First-principles data

We ran r²SCAN with spin–orbit coupling on As2TeSe2 (C2/m, monoclinic) (remark: The undoped crystal's own electrons and holes change the coefficient by 10 μV/K or more up to 10¹⁸ per cm³ at 600 K and up to 10¹⁹ at 900 K, and the second set's often at heavier doping and lower temperature too. Those values, of which some even have their sign reversed, hang on the gap, and on giving electrons and holes the same relaxation time. r2SCAN usually makes a gap too narrow. HSE06 gives these bands a gap of 0.91 eV) and found that its intrinsic carrier concentration at 300 K is 3.7e+13 cm^-3.
We ran HSE06 with spin–orbit coupling on α-PbO2 (Pbcn) and found that its intrinsic carrier concentration at 300 K is 1e+17 cm^-3, its intrinsic carrier concentration at 600 K is 3.3e+18 cm^-3 and its intrinsic carrier concentration at 900 K is 1.4e+19 cm^-3.
When Ag4CdGe2S7 (Cc, monoclinic) is calculated with r²SCAN with spin–orbit coupling (remark: The undoped crystal's own electrons and holes change the coefficient by 10 μV/K or more up to 10¹⁸ per cm³ at 900 K, and the second set's often at heavier doping and lower temperature too. Those values hang on the gap, and on giving electrons and holes the same relaxation time. r2SCAN usually makes a gap too narrow. HSE06 gives these bands a gap of 1.85 eV), the intrinsic carrier concentration at 600 K is 8.1e+14 cm^-3.
When Ti2Pt2InSb (I-42d, tetragonal) is calculated with HSE06 with spin–orbit coupling, the intrinsic carrier concentration at 600 K is 3e+15 cm^-3 and the intrinsic carrier concentration at 900 K is 3.1e+17 cm^-3.
We ran r²SCAN with spin–orbit coupling on RhSi3P3 (P21, monoclinic) and found that its intrinsic carrier concentration at 600 K is 2.5e+14 cm^-3.
We ran HSE06 with spin–orbit coupling on copper gallium telluride (P3m1, trigonal) and found that its intrinsic carrier concentration at 300 K is 2.2e+19 cm^-3, its intrinsic carrier concentration at 600 K is 4.7e+19 cm^-3 and its intrinsic carrier concentration at 900 K is 8.6e+19 cm^-3.
When Ba3Bi2O6 (I4/mmm, tetragonal) is calculated with r²SCAN with spin–orbit coupling (remark: The undoped crystal's own electrons and holes change the coefficient by 10 μV/K or more up to 10¹⁸ per cm³ at 600 K and up to 10¹⁹ at 900 K, and the second set's often at heavier doping and lower temperature too. Those values hang on the gap, and on giving electrons and holes the same relaxation time. r2SCAN usually makes a gap too narrow. HSE06 gives these bands a gap of 1.00 eV), the intrinsic carrier concentration at 300 K is 1.3e+14 cm^-3.
We ran r²SCAN with spin–orbit coupling on AlSiP (R3m, rhombohedral) and found that its intrinsic carrier concentration at 600 K is 1.9e+14 cm^-3.